crystal & case & theory & remark & result \\
\hline
reaction Ru(dmbd)(CO)3* → Ru(CO)3* + dmbd* on Ru(10-15) precovered with 1.2 dmbd per nm² & 1.69 nm² cell, dmbd: 2,3-dimethylbutadiene & RPBE//rev-vdW-DF2 & an adsorbed state may be short-lived & forward activation barrier from the adsorbed reactant 0.51 eV \\
the reaction Si3H8* → SiH3SiHSiH3* + H* on Ni/Si-terminated NiSi(111) precovered with 1.9 (EtCp) per nm² & 1.54 nm² cell & optB88-vdW//rev-vdW-DF2 & the same calculation in rev-vdW-DF2 missed its lab check on clean surfaces' barriers & forward activation barrier from the adsorbed reactant 0.02 eV; reverse activation barrier from the separately adsorbed products 1.51 eV; apparent activation barrier, referenced to the gas-phase reactant -0.61 eV \\